{"compound": "triclinic Co(N2H5)2(SO4)2", "space_group": "P-1, #2", "method": "r2SCAN+U+rVV10", "Bader partial charge averaged over Co sites [e]": 1.45, "Bader partial charge averaged over N sites [e]": -0.80, "Bader partial charge averaged over H sites [e]": 0.50, "Bader partial charge averaged over S sites [e]": 4.07, "Bader partial charge averaged over O sites [e]": -1.42}
{"compound": "monoclinic Ni3Pt4Ga2", "space_group": "C2/m, #12", "method": "r2SCAN", "Bader partial charge averaged over Ni sites [e]": 0.26, "Bader partial charge averaged over Pt sites [e]": -0.62, "Bader partial charge averaged over Ga sites [e]": 0.84}
{"compound": "RbPbCo2Br8", "space_group": "R-3", "method": "r2SCAN+U+rVV10", "Bader partial charge averaged over Rb sites [e]": 0.88, "Bader partial charge averaged over Pb sites [e]": 1.26, "Bader partial charge averaged over Co sites [e]": 1.09, "Bader partial charge averaged over Br sites [e]": -0.54}
{"compound": "trigonal Ba2Pd12P7", "space_group": "P-3, #147", "method": "r2SCAN", "Bader partial charge averaged over Ba sites [e]": 1.26, "Bader partial charge averaged over Pd sites [e]": -0.07, "Bader partial charge averaged over P sites [e]": -0.24}